gallium nitride, point defect Cu_Ga, charge 0, spin 1, about Cs symmetry, nucleus: Ga with 4 N at 1.94 to 1.96 Å, 3.19 Å from the atom with the most spin, mean of 2 alike / DD-PBE0 on HSE06 geometries (remark: the isotropic part lacks core polarization) / A_iso(⁶⁹Ga): -21.7 MHz / dipolar hyperfine coupling T(⁶⁹Ga) (A∥ = A_iso + 2T): 0.91 MHz
gas-phase DEA reaction NbO(NH₂)₃ + e⁻ → Nb(NH₂)₃⁻ + O / CCSD(T)//ωB97X-D3(BJ) (remark: not checked against measurements; some of this molecule's thresholds have a large triples correction; a structure keeps a stray imaginary mode; a ground state's spin is unsure) / Eth (thermochemical, 0 K): 7.85 eV
Ru atom dissolved interstitially in amorphous Cu₅₀Ta₅₀, relaxed from the largest voids, mean over sites / r2SCAN meta-GGA (remark: not checked against measurements; a learned potential made the glass; other atoms move most in some hops) / transition-state solution energy for the easiest hop, relative to bulk ruthenium: 1.16 eV
F-43m InAs host with sulfur incorporated at 3.12% of the arsenic lattice positions (5.6×10²⁰ cm⁻³), periodic array of neutral dopants, at the undoped r2SCAN+rVV10 lattice, no spin-orbit coupling / HSE06 on r2SCAN geometries (remark: this method missed its lab check; the sampled k-points may miss some valleys) / height of the Fermi level above the valence band top: 1.726 eV / energy upshift ΔE of the fundamental absorption edge: 1.454 eV / electron optical mass: 0.235 m_e / unscreened plasma energy ħω_p: 1.81 eV